*Ta(CH₃)₂Cl₂ → *Ta(CH₃)Cl₂ + *CH₃ on the Si-terminated (101̄2) facet of TaSi₂ was studied in r2SCAN+rVV10//rev-vdW-DF2 (remark: this method puts whole depositions too far uphill; the surface itself rearranges), where its reaction energy (each species adsorbed separately) equals -1.44 eV. Within ωB97M(2) with measured sublimation enthalpies, the reaction MoOCl4(g) + 3 CH3OH(g) → Mo(s) + 3 HCHO(g) + 4 HCl(g) + H2O(g) (remark: the same calculation in ωB97M-V missed its lab check) is found to have a reaction enthalpy at 298 K of 2.54 eV. Within hybrid DFT (HSE06), Cl_{O} in cubic yttrium(III) oxide [Ia3̄, #206] (in its lowest form at each charge) (remark: the supercell may bias an open shell's anisotropy; not checked against measurements) is found to have a slope of the formation energy with tensile biaxial strain in the (001) plane (charge 0, minimum over orientations) of -164 meV/%, a slope of the formation energy with tensile biaxial strain in the (001) plane (charge 0, maximum over orientations) of -95 meV/%, a slope of the formation energy with tensile strain under uniaxial stress along [110] (charge 0, minimum over orientations) of -120 meV/% and a slope of the formation energy with tensile strain under uniaxial stress along [110] (charge 0, maximum over orientations) of -12 meV/%. Within CCSD(T)//ωB97X-D3(BJ), the Cl-loss channel forming WF₂⁻ in DEA to gaseous WF₂Cl (remark: not checked against measurements; a ground state's spin is unsure) is found to have a thermochemical threshold energy at 0 K of 2.82 eV. Within r2SCAN on PBEsol geometries, randomly placed Ta vacancies in TaN [P-6m2] (11.8 per 100 lattice sites, or 24% of the Ta sites) (remark: a cell changed shape, which a film might not allow) is found to have a rough share of the projected density of states at the Fermi level (on Ta) of 85 % and a rough share of the projected density of states at the Fermi level (on N) of 15 %. Within transition-state theory on r2SCAN+rVV10, the reaction Si-H* + HfCp2Cl2 → Si-Hf(C5H5)Cl2* + CpH (HfCp2Cl2 = dichlorobis(cyclopentadienyl)hafnium) on Si(100)-(2×1):H with one H per dimer atom (1.18 nm² cell, gas at 10 Pa) (remark: this method missed its lab check on sticking probabilities; with estimated vibrations) is found to have a log10 of the prefactor of the reaction from the adsorbed state in s⁻¹ (250 °C) of 12.1 and a log10 of the rate constant of the reaction from the adsorbed state in s⁻¹ (250 °C) of -8.4. A Cl atom (bonded to Si, and to Hf of the surface) of intact adsorbed SiMe3Cl on HfO₂(1̄11) (monoclinic, clean surface) (coverage 0.76 per nm²) was studied in PBEsol ΔSCF on r2SCAN+rVV10 geometries (remark: not checked against measurements; at best metastable, as a reacted form is lower), where its core-level Cl 2p3/2 binding-energy shift (relative to Cl bonded to Si in gaseous SiMe3Cl) equals 0.04 eV. a single gas-phase pair of neutral F and Sc atoms (lowest electronic state found, head-on collision, by centre-of-mass energy) was studied in scalar-relativistic ωB97M-V (remark: not checked against measurements), where its distance of closest approach (at 1000 eV) equals 0.3763 Å and its distance of closest approach (at 3000 eV) equals 0.2308 Å. The etch step (*CH2)(*O)2SiF + H(g) → (*O)2SiF• + *CH3 (H• breaking the Si-C back bond, from the C side; CH2 in place of one of the site's O neighbours) on OH-covered SiO₂ (101) surface (α-cristobalite model) with 4.9 (Si-O)3Si-OH groups per nm² (1.63 nm² cell) was studied in HSE06-D3(BJ)//r2SCAN+rVV10 (remark: this method missed its lab check on barriers; semilocal DFT tends to lower or remove radicals' barriers; the product probably lies well above its usual form), where its reverse barrier equals 1.15 eV. A Ga atom (bonded to 4 O; 2.84 Å from the defect) at interstitial H (charge -1; as H on metal; nearest metals In at 1.7 Å, Ga at 2.8 Å, Ga at 3.5 Å and Zn at 3.7 Å) in a-InGaZnO₄ at a low density of 4.75 g/cm³ was studied in DFT (r2SCAN) (remark: not checked against measurements; a learned potential made the glass; usually not the lowest form at this charge; without the cell's charged background, about 0.2 eV higher per unit of positive charge; with the core hole its sign may differ), where its initial-state Ga 1s binding-energy shift (relative to its element's mean in the defect-free film) equals -0.16 eV and its initial-state Ga 1s binding-energy shift (relative to the same atom without the defect) equals -0.30 eV. The V_{C}–B_{Si} center in 4H-carborundum [P6₃mc, #186] (4H polytype, charge 0, spin 1/2, on the hexagonal site of C and the quasi-cubic site of Si, about Cs symmetry, nucleus: Si with 4 C at 1.88 Å, 3.04 Å from the atom with the most spin) was studied in hybrid DFT (HSE06) (remark: the isotropic part lacks core polarization), where its principal ²⁹Si hyperfine value (smallest in size) equals -21.6 MHz, its principal ²⁹Si hyperfine value (middle in size) equals -22.3 MHz and its principal ²⁹Si hyperfine value (largest in size) equals -28.4 MHz. Within DFT (r2SCAN), GaAs (F-43m) with Sn on 3.7% of the Ga sites (8.1×10²⁰ cm⁻³) (periodic array of neutral dopants, at the undoped r2SCAN lattice, no spin-orbit coupling) (remark: the same calculation in HSE06 missed its lab check) is found to have a theoretical change in the band gap (undoped host with as many electrons in jellium) of -0.005 eV. An In atom (bonded to 6 O at 2.07 to 2.41 Å) in amorphous oxide with a metal composition of In:Ga:Zn = 5:1:3 (defect-free, quenched sample 4) was studied in HSE06 on r2SCAN geometries (remark: such values missed their lab check, which had only other elements; a learned potential made the glass), where its quadrupole coupling C_Q of ¹¹⁵In equals -175 MHz. 1T-HfS₂ (monolayer, free-standing), defect: Na adatom was studied in hybrid DFT (HSE06) (remark: depends on the cell's size; not checked against measurements), where its formation energy when neutral (from bcc Na) equals -1.03 eV. Within HSE06 (partly with r2SCAN force constants) + T-matrix and Boltzmann transport, Na_{Sn} in rutile tin(IV) oxide (charge -3, no free-carrier scattering, 1e20 defects/cm³, averaged over directions) (remark: the same calculation in r2SCAN missed its lab check on dopants that give free carriers; the defect's scattering is probably a little low; the change in the bonds probably reaches beyond the atoms calculated) is found to have a lattice thermal conductivity at 200 K of 49.0 W/(m K), a lattice thermal conductivity at 400 K of 25.6 W/(m K) and a lattice thermal conductivity at 600 K of 17.5 W/(m K). a stack of α-In2Se3-type In2S3 (fourfold side up), α-In2Se3-type In2S3 (fourfold side down) and α-In2Se3-type In2S3 (fourfold side down) (bottom to top) in AcBbA BaAcB AbBcA stacking (sites lettered from the bottom, anions in capitals) was studied in DFT (LDA) (remark: not checked against measurements; rough, as the gap is nearly or fully closed; a negative gap means that bands overlap), where its theoretical band gap equals -0.04 eV. the gas-phase reaction Nb(NMe2)5 + NH3 → Nb(NH2)(NMe2)4 + HNMe2 was studied in transition-state theory on PBE0-D3(BJ) (remark: not checked against measurements; the barrier from the reactants' complex may be much higher), where its log10 of the rate per molecule in s⁻¹ under 100 Pa of the co-reactant (200 °C) equals -1.4, its log10 of the rate per molecule in s⁻¹ under 100 Pa of the co-reactant (300 °C) equals -0.9 and its log10 of the rate per molecule in s⁻¹ under 100 Pa of the co-reactant (400 °C) equals -0.5. Within scalar-relativistic Hartree-Fock, a single gas-phase pair of neutral C and Re atoms (lowest electronic state found, relative to the separate atoms) (remark: not checked against measurements; lacks spin-orbit coupling, which matters here) is found to have an interaction energy (0.8 Å apart) of 127.8 eV, an interaction energy (0.9 Å apart) of 74.33 eV, an interaction energy (1 Å apart) of 42.08 eV, an interaction energy (1.1 Å apart) of 23.18 eV, an interaction energy (1.2 Å apart) of 12.02 eV and an interaction energy (1.3 Å apart) of 5.469 eV. The V_{Si}–F_{O} center in sinoite (disilicon dinitride oxide) (charge -2, spin 1/2, about C1 symmetry, nucleus: N with 3 Si at 1.72 to 1.76 Å, 2.63 Å from the atom with the most spin) was studied in hybrid DFT (HSE06), where its principal ¹⁴N hyperfine value (smallest in size) equals 6.15 MHz, its principal ¹⁴N hyperfine value (middle in size) equals 6.25 MHz, its principal ¹⁴N hyperfine value (largest in size) equals 14.7 MHz and its core-polarization part of the isotropic ¹⁴N hyperfine coupling equals -2.50 MHz. Within r2SCAN+rVV10, the reaction Hhfac → hfac* + H* (by O-H scission; Hhfac = hexafluoroacetylacetone (enol)) on pristine W(110) (1.13 nm² cell) (remark: not checked against measurements) is found to have a reaction energy (from the separated reactants to the adsorbed products, with the surface annealed) of -5.21 eV. one Ni atom on a freestanding ML h-BN membrane with a single N-site vacancy (V_N) (where it lands from above, in a periodic sheet of 71 atoms) was studied in r2SCAN+rVV10, where its highest filled level relative to the vacuum (on the atom's side) equals -3.69 eV and its lowest empty level relative to the vacuum (on the atom's side) equals -2.51 eV. Within scalar-relativistic r2SCAN, an isolated pair of neutral Ti atoms (lowest electronic state found) is found to have a highest occupied orbital energy (0.5 Å apart) of -3.93 eV, a highest occupied orbital energy (0.6 Å apart) of -3.66 eV, a highest occupied orbital energy (0.7 Å apart) of -7.10 eV, a highest occupied orbital energy (0.8 Å apart) of -5.79 eV, a highest occupied orbital energy (0.9 Å apart) of -5.08 eV and a highest occupied orbital energy (1 Å apart) of -4.61 eV. Within LAK, interstitial O in a stack of monoclinic HfO2(010) between Mo(110) electrodes with 5.6 more O per nm² (1.3 Å from the electrode's outer plane at interface 1, 9.4×10¹³ per cm²) (remark: one site in one model; only its sign was checked against measurements) is found to have a shift of the electron barrier (positive if the effective work function rises) of 0.05 eV. Within DFT (r2SCAN), V_{Ti}-mediated Au_{Ti} diffusion in α-titanium (path: the lowest for long-range travel within one plane) (remark: a rival form or path lies close; the same calculation in PBEsol missed its lab check) is found to have a lowest principal value of the saddle's elastic dipole less the ground state's orientation average (positive if it expands the crystal) of -3.7 eV, a middle principal value of the saddle's elastic dipole less the ground state's orientation average (positive if it expands the crystal) of -2.9 eV and a highest principal value of the saddle's elastic dipole less the ground state's orientation average (positive if it expands the crystal) of 7.6 eV.